Simulation summary

| formula | space group | theory | result |
|---|---|---|---|
| Zn2TeSe | P-4m2 | r2SCAN | maximum zone-centre vibrational frequency of the computational cell 198.2 cm-1 |
| Cd2Zn2SiGeS8 | C2/m | PBEsol+D3 | maximum zone-centre vibrational frequency of the computational cell 446.2 cm-1 |
| In2AlGaO6 | R3 | r2SCAN | maximum zone-centre vibrational frequency of the computational cell 677.0 cm-1; ΔE_mix vs. R3c InGaO3 and R3c InAlO3 3.415 meV/atom |
| B1 zinc monoxide | - | PBEsol | maximum zone-centre vibrational frequency of the computational cell 458.1 cm-1 |
| Li4H8O4BrCl3 | Pm | PBEsol | maximum zone-centre vibrational frequency of the computational cell 3338 cm-1; ΔE_mix vs. Cmcm LiH2OCl and Cmcm LiH2OBr 2.063 meV/atom |
| germanium(IV) oxide | P63/mmc | PBEsol | maximum zone-centre vibrational frequency of the computational cell 1086 cm-1 |
| Al4Sb3P | P-43m | WC | maximum zone-centre vibrational frequency of the computational cell 366.7 cm-1 |
| In5B2AlP8 | Pm | GFN1-xTB (tight binding) | maximum zone-centre vibrational frequency of the computational cell 598.3 cm-1 |